Simulation summary

[r²SCAN] MoNbLiB6 (space group P6_3/mmc): formation energy = -0.60 eV atom⁻¹
[r2SCAN+rVV10] Zr2Te3F2 (space group P2_1): formation energy = -2.08 eV atom⁻¹
[r²SCAN] Zn5AgC3 (space group Pc): formation energy = 0.01 eV atom⁻¹
[r2SCAN+U] MnY3O6 (space group P2_1/c): formation energy = -3.39 eV atom⁻¹
[r²SCAN] IrHfBa2O6 (space group R-3m): formation energy = -2.76 eV atom⁻¹
[r²SCAN] AgYO2 (space group R-3m): formation energy = -2.48 eV atom⁻¹
[r²SCAN] Mg3La2N4 (space group P2_1/m): formation energy = -1.09 eV atom⁻¹
[r²SCAN] NbTaO4 (space group P2_1): formation energy = -2.83 eV atom⁻¹
[r²SCAN] CrMoTaC (space group P6_3mc): formation energy = -0.03 eV atom⁻¹
[r2SCAN+U+rVV10] Mo2NiO7 (space group P-1): formation energy = -1.75 eV atom⁻¹
[r2SCAN+rVV10] BAsO3 (space group R3): formation energy = -1.86 eV atom⁻¹
[r2SCAN+U+rVV10] SnCrF7 (space group C222_1): formation energy = -2.80 eV atom⁻¹
[r2SCAN+U] iron orthovanadate (FeVO4) (space group Cc): formation energy = -2.02 eV atom⁻¹; vs experiment: FeVO4 (P-1): formation enthalpy -277.72 kcal/mol, or -2.0072 eV/atom (298 K)
[r²SCAN] Zr2CuN3 (space group P6_3/mmc): formation energy = -1.37 eV atom⁻¹
[r²SCAN] tantalum dinitride (TaN2) (space group C2/m): formation energy = -1.08 eV atom⁻¹
[r²SCAN] Al6Pd3Fe2Li (space group P-3m1): formation energy = -0.57 eV atom⁻¹